compound & symmetry & theory & magnetic moment [μB/atom] \\
\hline
NaCr2PaO8 & I-4m2 & DFT (r2SCAN) & 0.00 \\
La$_{4}$MnSi$_{3}$O$_{13}$ & P6$_{3}$ & r2SCAN+U & 0.24 \\
Ca$_{2}$Mn(AsO$_{4}$)$_{2}$·2H$_{2}$O & P2$_{1}$/c & r2SCAN+U & 0.00 \\
La$_{2}$PtAl & Amm2 & DFT (r2SCAN) & 0.13 \\
Na$_{3}$NbBr$_{7}$ & Cm & r2SCAN+rVV10 & 0.00 \\
CaCrOTe$_{2}$ & C2/m & DFT (r2SCAN) & 0.00 \\
TaFe$_{4}$Pd & F$\bar{4}$3m & DFT (r2SCAN) & 1.52 \\
Ca2LaNi6Pt3 & R-3m & DFT (r2SCAN) & 0.21 \\